amorphous SiO2 surface bearing 4.1 OH groups per nm², reaction O-[C3H9Si]* + InCp → O-In* + [C3H9Si]C5H5 (InCp = (cyclopentadienyl)indium) at a full inhibitor layer of (dimethylamino)trimethylsilane (bound by SiMe3(NMe2) + H* → SiC3H9* + C2H7N; 2.8 per nm²), less one molecule per cell,, 1.45 nm² surface unit cell; optB88-vdW//r2SCAN+rVV10 (remark: not checked against measurements; one patch of a glass that a learned potential made; the slab has a lower form); ΔE_TS (vs. separated reactants) 1.85 eV; activation energy E_a referenced to the adsorbed state 2.61 eV; reaction energy before product desorption, relative to the separated reactants 0.35 eV; reaction energy to the fully separated products, referenced to the separated reactants 1.38 eV